Calculated properties

indium gallium oxide (amorphous, 2 In per 1 Ga) (pristine structure) was studied in HSE06 ΔSCF on r²SCAN geometries (remark: such values missed their lab check; a learned potential made the glass), where its Δ⟨E_B(O 1s) − E_B(Ga 2p)⟩ relative to crystalline β-Ga2O3, mean of 8 quenched samples equals -0.42 eV, its change in mean BE(O 1s) − BE(Ga 2p), quenched minus crystalline β-Ga2O3, lowest of 8 quenched samples equals -0.49 eV, its change in the mean O 1s − Ga 2p binding-energy difference relative to crystalline β-Ga2O3, highest of 8 quenched samples equals -0.34 eV, its 1σ dispersion over 8 quenched configurations of the change in the site-averaged BE difference, O 1s minus Ga 2p equals 0.05 eV, its change in the mean O 1s − In 3d binding-energy difference relative to crystalline In2O3, mean over 8 quenched samples equals -0.03 eV and its lowest value over 8 quenched samples of the change in the mean O 1s less In 3d binding-energy difference relative to crystalline In2O3 equals -0.13 eV.